Simulation summary

amorphous oxide with a metal composition of In:Ga:Zn = 5:1:6, Zn atom (bonded to 4 O; 2.92 Å from the defect) at an O vacancy (charge 0; the missing O was bonded to 1 In, 1 Ga and 2 Zn; nearest metals Ga at 1.7 Å, In at 1.8 Å, Zn at 1.9 Å, Zn at 2.8 Å and Zn at 2.9 Å)
functional: DFT (r2SCAN)
remark: not checked against measurements; a learned potential made the glass; with the core hole its sign may differ
initial-state Zn 1s binding-energy shift (relative to its element's mean in the defect-free film): 0.06 eV
initial-state Zn 1s binding-energy shift (relative to the same atom without the defect): 0.20 eV

tetragonal BaAlGeF (P4/nmm, no. 129), r2SCAN lattice parameters and atomic positions
functional: r²SCAN + Boltzmann transport with a constant mean free path
remark: not checked against measurements
transverse orbital magnetoresistance Δρ/ρ (averaged over three axes, with field times mean free path at 100 T nm): 7.2 %
transverse orbital magnetoresistance Δρ/ρ (averaged over three axes, with field times mean free path at 1000 T nm): 210 %
longitudinal orbital magnetoresistance Δρ/ρ (averaged over three axes, with field times mean free path at 100 T nm): 4.9 %
longitudinal orbital magnetoresistance Δρ/ρ (averaged over three axes, with field times mean free path at 1000 T nm): 35 %

cyclo[C(C(CH2)(CH3))CHCHC(CH3)(O)CHCH] adsorbed on Ru(10-11)
functional: rev-vdW-DF2
remark: this method missed its lab check
formation energy (against CH4(g), H2O(g) and H2(g)): 6.46 eV

Ta(CH3O)(NH3)* → Ta(CH3O)* + NH3* on the N-terminated ε-TaN(10-11) surface
functional: harmonic transition-state theory on RPBE//rev-vdW-DF2
log10 of the forward rate constant in s⁻¹ (200 °C): 6.2
log10 of the forward rate constant in s⁻¹ (300 °C): 7.4
log10 of the forward rate constant in s⁻¹ (400 °C): 8.3
log10 of the backward rate constant in s⁻¹ (300 °C, per site at unit coverages): 2.7

InCl3 on clean CoSi2(111) with a Si-Co-Si trilayer termination, adsorbed without dissociation, 0.91/nm²
functional: r²SCAN+rVV10
remark: not checked against measurements; counts from the monomer, though the vapour can be largely dimers; at best metastable, as a reacted form is lower in r2SCAN+rVV10
adsorption energy (negative if bound): -2.68 eV

4H-SiC, Cl–vacancy defect pair (ClC–VC), C(h)–C(h) pair, M = 0 μB (q = +1), M = 1 μB (q = 0)
functional: HISS + one-dimensional multiphonon theory with HSE06 coupling
remark: the carrier changes its orbital on the way; from an extrapolated curve; near or past the s-wave limit, so it only shows fast capture; such values missed their lab check badly, and real capture can be far faster
direct multiphonon capture cross-section at 300 K (electron capture at charge +1): 1.5e-13 cm²

clean β-Si3N4(0001) surface, surface Si atom (bonded to 3 N, and to Cl of the adsorbate; 0.3 Å below the adsorbate-free surface's top heavy atom; Si-N 1.69 to 1.75 Å, Si-adsorbate Cl 2.17 Å) beside intact adsorbed AlCl3, adsorbate coverage of 0.67 per nm²
functional: PBEsol ΔSCF on r²SCAN+rVV10 geometries
remark: its lab check passed, but had no case like this; the surface is metastable, as it has a lower form; at best metastable, as a reacted form is lower
core-level Si 2p3/2 binding energy (from the vacuum level of the adsorbate-free surface, calibrated to one measured line): 107.97 eV
core-level Si 2p3/2 binding-energy shift (relative to the substrate's own line): 1.24 eV

parallel-stacked bilayer MoSe2 in AbA BcB registry, bottom-up stacking notation, uppercase anions
functional: rev-vdW-DF2
remark: not checked against measurements
valence band maximum relative to the vacuum above: -5.379 eV
conduction band minimum relative to the vacuum above: -4.198 eV

an N dangling bond (backed by two Si) near the interface of SiO2 on Si3N4, 3.7 Å into the amorphous Si3N4 from interface 2
functional: TASK
remark: one site in one model; shallow levels aren't counted; the defect moves or rebonds away from this site
stable charge with the Fermi level at the VBM of amorphous Si3N4: 2 e
stable charge with the Fermi level at the CBM of amorphous Si3N4: -1 e

electron-impact ion-pair formation from gas-phase Rh(O2CH)3 yielding Rh(O2CH)2⁻ and rearranged O2CH⁺
functional: PBE0-D3(BJ)//ωB97X-D3(BJ)
remark: not checked against measurements
thermochemical threshold energy at 0 K: 8.65 eV

amorphous TiO2 with 4.1 OH per nm², reaction [C4H9O3P]H* + Ru(EtCp)2 → [C4H9O3P]Ru(EtCp)* + EtCpH (Ru(EtCp)2 = bis(ethylcyclopentadienyl)ruthenium) at a full inhibitor layer of butylphosphonic acid (bound by BuPO3H2 + OH* → PC4H10O3* + H2O; 3.4 per nm²), 1.46 nm² cell, gas at 10 Pa
functional: transition-state theory on r²SCAN+rVV10
remark: not checked against measurements; one patch of a glass that a learned potential made; with estimated vibrations
log10 of the rate constant of desorption of the gaseous product in s⁻¹ (250 °C): 3.3
log10 of the reaction probability per collision (250 °C): -24.5

gas-phase EI fragmentation pathway MoCl5(NCO) + e⁻ → [MoCl5]⁺ + NCO + 2e⁻
functional: ωB97M-V//ωB97X-D3(BJ)
remark: not checked against measurements
thermochemical threshold energy at 0 K: 10.73 eV

gaseous W(O)H⁻, triplet, anion of: hydridooxotungsten
functional: ωB97M-V//ωB97X-D3(BJ)
electronic energy of the quintet relative to the triplet: 0.34 eV

the reaction TiCl4* → TiCl3* + Cl* on Al-terminated γ-TiAl(110)
functional: r²SCAN+rVV10//rev-vdW-DF2
remark: the same calculation in rev-vdW-DF2 missed its lab check; the slab's lower magnetic state isn't used
activation barrier from the adsorbed reactant: 0.66 eV
energy of the transition state relative to the gas-phase reactant: -1.97 eV

one H2 molecule on free-standing monolayer h-BN with a four-atom hole (one N and its three neighbours) whose 6 rim atoms are replaced by O, in its physisorption well
functional: HSE06-D3(BJ) on r²SCAN+rVV10 geometries
calculated gap between the filled and empty levels at Γ (in a periodic sheet of 68 atoms): 5.86 eV

monoclinic B4C (Cm, no. 8), C-site Cl (ClC), at the 2a Wyckoff position with 4 B nearest neighbours, average distance 1.56 Å
functional: DD-RSH-CAM
remark: the carriers may be the host's own
transition level above valence band (0/-2): 3.15 eV
transition level below conduction band (0/-2): 0.87 eV

MoOF2(OH)3²⁻ (aq), six-coordinate octahedral, total spin 1/2
functional: ωB97M-V/SMD//B3LYP-D4 with no outer waters
lowest Wiberg bond order from Mo to F: 0.34
highest Wiberg bond order from Mo to F: 0.43
Wiberg bond order from Mo to oxo: 1.76
lowest Wiberg bond order from Mo to hydroxide: 0.55
highest Wiberg bond order from Mo to hydroxide: 0.64

the reaction cyclo[CH2CH2CH2CH2CHCH]* → cyclo[CH2CH2CH2CHCHCH]* + H* on Si-terminated TiSi(210) (axes b < c < a)
functional: harmonic transition-state theory on optB88-vdW//rev-vdW-DF2
remark: the same calculation in rev-vdW-DF2 missed its lab check on barriers
log10 of the forward rate constant in s⁻¹ (200 °C): 5.1
log10 of the forward rate constant in s⁻¹ (300 °C): 6.3
log10 of the forward rate constant in s⁻¹ (400 °C): 7.1
log10 of the backward rate constant in s⁻¹ (300 °C, per site at unit coverages): 8.8
log10 of the reaction probability per collision from the gas (300 °C): -2.6

SiFCl⁺ formation from gas-phase SiFClBr (e⁻ + SiFClBr → SiFCl⁺ + Br + 2e⁻)
functional: CCSD(T)//ωB97X-D3(BJ)
remark: not checked against measurements
thermochemical threshold energy at 0 K: 12.09 eV

cubic Rh (Fm-3m, no. 225), substitutional Ir dopant (IrRh)
functional: RPBE on r²SCAN geometries
remark: not checked against measurements
solution energy (against bulk Ir): -0.07 eV

rhombohedral Y3Pd2 (R-3, no. 148), r2SCAN lattice parameters and atomic positions
functional: r²SCAN+SOC
remark: a lower, magnetic state may exist
mean Fermi velocity: 1.87 ×10⁵ m/s

O vacancy with added NH near the interface of amorphous Al2O3 on amorphous InGaZn4O7, a-Al2O3 side of interface 1, d = 0.2 Å
functional: hybrid DFT (HSE06)
remark: one site in one model; the passivant doesn't stay bonded at the defect
net spin moment (charge state +1): 1 μB
largest Hirshfeld spin of one atom, on N (charge state +1): 0.59 μB

RhCl(CO)2(g) dissociating to RhCl(CO)(g) and CO(g)
functional: ωB97M-V//ωB97X-D3(BJ)
remark: not checked against measurements; a ground state's spin is unsure
bond dissociation energy at 0 K: 1.63 eV

monoclinic ZrO2 (P21/c, no. 14), Zr-site Ru (RuZr), overall spin moment 2 μB when the defect charge is +2, 3 μB when it is +1
functional: DFT (r2SCAN)
remark: the spin is unsure; a lower electronic state was found; the host also self-traps holes; such energies were too low in their lab check
vertical photoionization energy (hole release from charge +2): 1.46 eV